Computed values

HSE06 hybrid DFT gives an O vacancy with added F near the interface of HfO2/SiO2 on Si0.75Ge0.25(001) strained to Si (at a depth of 0.1 Å in a-SiO2 from interface 1, its boundary with the upper Si0.75Ge0.25(001) surface) (remark: one site in one model; not checked against measurements) a binding energy (positive if bound) relative to interstitial F 6.5 Å into the Si0.75Ge0.25 (Fermi level at the VBM of Si0.75Ge0.25) of 1.41 eV, a binding energy (positive if bound) relative to interstitial F 6.5 Å into the Si0.75Ge0.25 (Fermi level at mid-gap of Si0.75Ge0.25) of 1.41 eV and a binding energy (positive if bound) relative to interstitial F 6.5 Å into the Si0.75Ge0.25 (Fermi level at the CBM of Si0.75Ge0.25) of 1.62 eV.